Simulation summary

Crystal & Symmetry & System & Functional & Remark & Highest optical phonon frequency at Γ [cm^-1] \\
\hline
Bi$_4$As$_2$Se$_3$ & No. 164 & [1-100] axis strained by -3%, remaining dimensions unchanged & rVV10 & without LO-TO splitting & 170 \\